Computed values

We ran r2SCAN+rVV10 on monoclinic C$_{12}$H$_{12}$O$_{2}$ [P2$_{1}$/c, no. 14] and found that its mean Bader basin volume (C) is 9.9 Å³, its mean Bader basin volume (H) is 6.1 Å³ and its mean Bader basin volume (O) is 13.6 Å³.
When RbVWO6 [P312, #149] is calculated with r²SCAN, the mean Bader basin volume (Rb) is 27.1 Å³, the mean Bader basin volume (V) is 6.3 Å³, the mean Bader basin volume (W) is 8.9 Å³ and the mean Bader basin volume (O) is 15.5 Å³.
When tetragonal Pd$_{9}$PtBi$_{2}$ [P4/mmm, no. 123] is calculated with r²SCAN, the mean Bader basin volume (Pd) is 15.9 Å³, the mean Bader basin volume (Pt) is 17.7 Å³ and the mean Bader basin volume (Bi) is 18.3 Å³.
When rhombohedral Y$_{3}$Zr$_{3}$TaN$_{8}$ [R$\bar{3}$m, no. 166] is calculated with r²SCAN, the mean Bader basin volume (Y) is 13.0 Å³, the mean Bader basin volume (Zr) is 11.4 Å³, the mean Bader basin volume (Ta) is 9.8 Å³ and the mean Bader basin volume (N) is 15.0 Å³.